DFT results

## CdS₁₋ₓSeₓ (x = 0.4375)/Hg₀.₆₈₇₅Mg₀.₃₁₂₅S₀.₂₅Se₀.₇₅ heterojunction, coherently strained to (001)-oriented InP
HSE06+SOC results
ΔEc (Hg₀.₆₈₇₅Mg₀.₃₁₂₅S₀.₂₅Se₀.₇₅ relative to CdS₀.₅₆₂₅Se₀.₄₃₇₅): -0.537 eV
ΔEv (CdS₀.₅₆₂₅Se₀.₄₃₇₅ relative to Hg₀.₆₈₇₅Mg₀.₃₁₂₅S₀.₂₅Se₀.₇₅): -0.354 eV
calculated bandgap of CdS₀.₅₆₂₅Se₀.₄₃₇₅: 1.697 eV
calculated bandgap of Hg₀.₆₈₇₅Mg₀.₃₁₂₅S₀.₂₅Se₀.₇₅: 0.805 eV

## film of Ca on CdTe(110)
r²SCAN with HSE06 band edges results
remark: this method failed a lab check: a barrier's change between two contacts on one III–V crystal; this method failed a lab check: a barrier's change between two nitrides or other such compounds on Si or Ge
ΦBn: 0.18 eV
ΦBp: 1.07 eV

## film of YAg on Ge(111)
r²SCAN with HSE06 band edges results
remark: this method failed its lab check
ΦBn: 0.30 eV
ΦBp: 0.35 eV

## AlSb/CdS₀.₆₈₇₅Se₀.₁₂₅Te₀.₁₈₇₅ heterojunction, coherently strained to (110)-oriented GaSb
HSE06+SOC results
remark: this method failed a lab check: barrier for electrons
ΔEc (CdS₀.₆₈₇₅Se₀.₁₂₅Te₀.₁₈₇₅ relative to AlSb): -1.236 eV

## ZnₓCd₁₋ₓTe (x = 0.875)/ZnTe heterojunction, coherently strained to (001)-oriented GaSb
HSE06+SOC results
ΔEc (ZnTe relative to Zn₀.₈₇₅Cd₀.₁₂₅Te): 0.107 eV
ΔEv (Zn₀.₈₇₅Cd₀.₁₂₅Te relative to ZnTe): 0.011 eV
calculated bandgap of Zn₀.₈₇₅Cd₀.₁₂₅Te: 1.841 eV
calculated bandgap of ZnTe: 1.959 eV

## Fm-3m BaF2(110) on P42/mnm IrO2(100)
r²SCAN+rVV10 results
remark: this method missed its lab check
film's through-thickness static dielectric constant κ: 7.51

## P6₃/mmc Mg(0001)/Pm-3m FeNi₃(111) interface
r²SCAN+rVV10 results
interfacial work of separation: 2.74 J/m²
shortest nearest-neighbor distance across the interface: 2.47 Å
contact potential difference Φ(Mg) − Φ(FeNi₃): -1.25 eV

## TiN(001) bonded to Sr-terminated SrHfO₃(010)
r²SCAN+rVV10 results
vertical distance across the interface: 2.32 Å

## Y(0001) bonded to N-terminated Ta₂N(0001)
r²SCAN+rVV10 results
vertical distance across the interface: 1.40 Å

## P4₂/mnm MoO₂(101)/Pnnm RuP₂(010) interface
r²SCAN+rVV10 results
remark: this method failed a lab check: work of separation
interfacial work of separation: 2.23 J/m²

## I4/mmm SrO2(001) on P-4m2 InGaAs2(100) [zincblende (110)]
r²SCAN+rVV10 with HSE06 band edges results
ΔEv (SrO₂ relative to InGaAs₂): -1.42 eV
ΔEc (SrO₂ relative to InGaAs₂): 2.73 eV

## WSSe/HfSe₂ van der Waals heterostructure
r²SCAN+rVV10 with HSE06 band edges results
remark: this method failed a lab check: barrier for holes
ΔEv (HfSe₂ relative to WSSe): -0.625 eV